First-principles data

Cs2GeTe4 in Pnma by r2SCAN+rVV10 -> minimum Ge–Te interatomic distance 2.57 Å, minimum Cs–Te interatomic distance 3.85 Å
Ta5Ru6Sb in Immm by r2SCAN -> bulk modulus B_0 261 GPa
NpBr2F in R3m by r2SCAN+rVV10 -> Np 6d orbital occupancy per atom 1.2, mean energy of the filled neptunium 6d states measured from the valence band edge -4.48 eV, Np 5f orbital occupancy per atom 4.2, mean energy of the filled neptunium 5f states measured from the valence band edge -0.17 eV, Br 4p orbital occupancy per atom 5.3, mean energy of the filled bromine 4p states measured from the valence band edge -3.09 eV
Ba2HfTiO6 in P4mm by r2SCAN -> average Bader volume of Ba 21.4 Å^3, average Bader volume of Hf 9.8 Å^3, average Bader volume of Ti 7.1 Å^3, average Bader volume of O 13.1 Å^3